formula & symmetry & system & functional & remark & lattice thermal conductivity within one 100 nm grain (a) [W/(m K)] & lattice thermal conductivity within one 100 nm grain (b) [W/(m K)] & lattice thermal conductivity within one 100 nm grain (c) [W/(m K)] \\
\hline
tapiolite-(Mn) (MnTa$_{2}$O$_{6}$) & - & at a temperature of 600 K & r2SCAN+U & - & 3.0 & 3.0 & 2.7 \\
CuTi$_{2}$O$_{2}$(PO$_{4}$)$_{2}$ & P2$_{1}$/c & at a temperature of 300 K & DFT (r2SCAN) & - & 2.9 & 3.3 & 2.6 \\
PbS & P6$_{3}$mc & at a temperature of 300 K & r2SCAN+rVV10 & - & 1.2 & 1.2 & 1.8 \\
columbite CoNb$_{2}$O$_{6}$ & - & at a temperature of 600 K & r2SCAN+U & - & 2.4 & 2.3 & 3.4 \\
CaMg$_{3}$Si$_{4}$O$_{12}$ & C2 & at a temperature of 600 K & DFT (r2SCAN) & - & 2.5 & 2.1 & 4.5 \\
Ba$_{5}$Nd$_{8}$Mn$_{4}$O$_{21}$ & I4/m & at a temperature of 300 K & r2SCAN+U & - & 0.85 & 0.85 & 1.5 \\
BaSrSi & Pnma & at a temperature of 300 K & DFT (r2SCAN) & - & 0.95 & 1.0 & 0.87 \\
LaBN$_{2}$ & P$\bar{1}$ & at a temperature of 600 K & DFT (r2SCAN) & - & 1.7 & 1.5 & 2.0 \\
Ba2SrCaS4 & P2/m & at 600 K & r2SCAN+rVV10 & - & 1.5 & 1.7 & 1.4 \\
BaCaF$_{2}$ & R$\bar{3}$m & at a temperature of 300 K & DFT (r2SCAN) & metallic, and in good metals electrons carry most of the heat; the lattice part leaves out scattering by electrons, so may be too high & 3.0 & 3.0 & 2.7 \\
YAuO$_{3}$ & P2$_{1}$/m & at a temperature of 300 K & DFT (r2SCAN) & - & 6.0 & 13 & 8.3 \\
Mg3MnN4 & Pmn21 & at 300 K & DFT (r2SCAN) & - & 14 & 10 & 15 \\
AgGe2As3 & Cc & at 300 K & DFT (r2SCAN) & metallic, and in good metals electrons carry most of the heat; the lattice part leaves out scattering by electrons, so may be too high & 2.2 & 1.8 & 2.2 \\
BaPb$_{2}$BrF$_{5}$ & P4/nmm & at a temperature of 300 K & DFT (r2SCAN) & - & 1.1 & 1.1 & 0.42 \\
Gd$_{3}$FeO$_{6}$ & Cmc2$_{1}$ & at a temperature of 600 K & r2SCAN+U & - & 1.9 & 1.7 & 2.4 \\
Zn$_{2}$Mn$_{3}$O$_{8}$ & C2/m & at a temperature of 600 K & r2SCAN+U & - & 2.9 & 4.7 & 5.5 \\
Ca$_{3}$Mn$_{2}$Si$_{3}$O$_{12}$ & I4$_{1}$/a & at a temperature of 300 K & r2SCAN+U & - & 2.4 & 2.4 & 2.3 \\
Ba3Si6O9N4 & P3 & at 600 K & DFT (r2SCAN) & - & 2.0 & 2.0 & 1.2 \\
SrZrTeO$_{6}$ & P312 & at a temperature of 300 K & DFT (r2SCAN) & - & 4.3 & 4.3 & 2.5 \\
Mn5O9F & P1 & at 300 K & r2SCAN+U+rVV10 & - & 5.1 & 31 & 29 \\
Ru(TeO$_{3}$)$_{2}$ & P2$_{1}$/c & at a temperature of 600 K & DFT (r2SCAN) & - & 2.7 & 1.2 & 1.8 \\
NiCr$_{2}$S$_{4}$ & C2/m & at a temperature of 300 K & DFT (r2SCAN) & - & 3.0 & 5.8 & 4.1 \\
BaMg2F6 & P4/mmm & at 300 K & DFT (r2SCAN) & - & 3.4 & 3.4 & 1.6 \\
O3-type NaCrS$_{2}$ & R$\bar{3}$m & at a temperature of 300 K & DFT (r2SCAN) & - & 9.8 & 9.8 & 2.8 \\
ZnTi(BO3)2 & P21/c & at 300 K & DFT (r2SCAN) & - & 2.9 & 2.6 & 3.0 \\
MgCoGe$_{2}$O$_{6}$ & P$\bar{1}$ & at a temperature of 600 K & r2SCAN+U & - & 5.0 & 3.4 & 3.4 \\
Y$_{4}$GeTe$_{4}$ & C2/m & at a temperature of 600 K & r2SCAN+rVV10 & - & 1.2 & 2.3 & 1.3 \\
Zn$_{3}$(AsO$_{4}$)$_{2}$ & P2$_{1}$/c & at a temperature of 300 K & DFT (r2SCAN) & - & 1.5 & 0.86 & 1.1 \\
BaBiSbO$_{6}$ & P$\bar{3}$1c & at a temperature of 600 K & DFT (r2SCAN) & - & 2.5 & 2.5 & 1.2 \\
Na$_{4}$SnS$_{4}$ & P$\bar{4}$2$_{1}$c & at a temperature of 300 K & DFT (r2SCAN) & - & 0.90 & 0.90 & 0.99 \\
Ba2Mn2Sb2O & P63/mmc & at 600 K & r2SCAN+rVV10 & - & 1.8 & 1.8 & 1.3 \\
CoFeTa4O12 & Cmmm & at 600 K & r2SCAN+U & - & 2.9 & 2.9 & 2.5 \\